First-principles data

r²SCAN run on GeSb2Te4 (I-4m2, no. 119), at p = 0.5 GPa finished: V/N = 31 Å3/atom
vdW-DF-C09 run on ordered CuAlS1.5Se0.5 (C2, no. 5) finished: electron effective mass m* = 0.23 mₑ
PET-OMat-S (machine-learned potential) run on Ni5Mg4Ga (P4/m) finished: C44 = 74.96 GPa
HSE06@PBE run on BiSb3S6, 2D form finished: theoretical lowest direct bandgap = 1.536 eV
GGA-PBEsol run on LaLuAl2O6 (I-42m, no. 121), (001)-plane biaxial strain: +3%, cell clamped out of plane finished: theoretical energy band gap = 3.9 eV
GGA-PBEsol run on Cr2Ga (I4/mmm, no. 139) finished: V/N = 12 Å3/atom
r2SCAN+rVV10 run on Sn4S4Se3Te (Pm) finished: formation energy per atom = -0.5 eV atom⁻¹
PET-OMat-S (machine-learned potential) run on ZrSiGe2 (P3m1, no. 156) finished: V/N = 21 Å3/atom
r2SCAN+rVV10 run on AlBN2 (P-3m1, no. 164) finished: theoretical energy band gap = 2.5 eV
GGA-PBE run on YSc2N3 (P-3m1, no. 164) finished: formation energy per atom = -1.8 eV atom⁻¹
GGA-PBE run on Mg2Zn3O5 (R3m), at 2 GPa finished: electron effective mass m* = 0.23 mₑ
GGA-PBEsol run on NiAl2 (Immm, no. 71), (001)-plane biaxial strain: -0.8% finished: mean density of states in a window of roughly ±0.2 eV centred on EF = 0.281 states/eV per atom, average vF = 7.475 10⁵ m/s, strain energy = 0.874 meV/atom, mean in-plane stress σ∥ (positive = tensile) = -1.021 GPa
LDA run on HfMo3N4 (C2/m, no. 12), [100] axis strained uniaxially by +3.6% finished: mean density of states in a window of roughly ±0.2 eV centred on EF = 0.424 states/eV per atom
GGA-PBE run on ordered Si0.5Ge0.3Sn0.2 (R3m, no. 160) finished: theoretical energy band gap = 0.0 eV
GGA-PBE run on VSeO5 (Pnma, no. 62), cell parameters taken from SnSeO5 finished: total magnetic moment per atom = 0.1 Bohr magnetons per atom
r²SCAN run on PbS2 (I4/mcm, no. 140) finished: formation energy per atom = -0.4 eV atom⁻¹